Computed values

r2SCAN ΔSCF on r2SCAN+rVV10 geometries gives a Ta atom (in C8H24N4Ta; bonded to 4 N, and to 2 Ir of the surface) of the adsorbed product of the step Ta(NMe2)5 → Ta(NMe2)4* + NMe2* on bare Ir(111) slab (surface concentration Γ = 0.98 nm⁻²) (remark: not checked against measurements; the product may have lower forms; less sure for a transition metal in a compound) a core-level Ta 4f7/2 binding-energy shift (relative to Ta bonded to 5 N in gaseous Ta(NMe2)5, after adding the adsorbate-free surface's work function) of 0.38 eV, an initial-state part of the Ta 4f7/2 shift (relative to Ta bonded to 5 N in gaseous Ta(NMe2)5, after adding the adsorbate-free surface's work function) of 2.80 eV and a final-state (screening) part of the Ta 4f7/2 shift (relative to Ta bonded to 5 N in gaseous Ta(NMe2)5, after adding the adsorbate-free surface's work function) of -2.42 eV.